First-principles data

When CrNbZn4 intermetallic (No. 216) is calculated with PBEsol+DMFT, the largest screened d-shell local moment in the paramagnetic phase is 1.744 μ_B, the max. d-shell μ_inst is 2.769 μ_B and the mass enhancement factor is 2.344.
We ran PBEsol+DMFT on cobalt titanium silicide (Co6TiSi4) (No. 187) (under 8 GPa) and found that its largest screened d-shell local moment in the paramagnetic phase is 0.154 μ_B, its max. d-shell μ_inst is 1.601 μ_B and its mass enhancement factor is 1.364.
When lanthanum osmium rhodium silicide (La2OsRhSi4) (No. 38) (-2% strain applied along the [100] axis) is calculated with PBEsol+DMFT, the largest screened d-shell local moment in the paramagnetic phase is 0.028 μ_B, the max. d-shell μ_inst is 1.170 μ_B and the mass enhancement factor is 1.009.
We ran PBEsol+DMFT on ScTiNi intermetallic (No. 189) and found that its largest screened d-shell local moment in the paramagnetic phase is 0.184 μ_B, its max. d-shell μ_inst is 1.685 μ_B and its mass enhancement factor is 1.173.